{"formula": "trigonal Sr2SI2", "sg": "P-3m1", "xc": "vdW-DF2", "K_0 [GPa]": 18}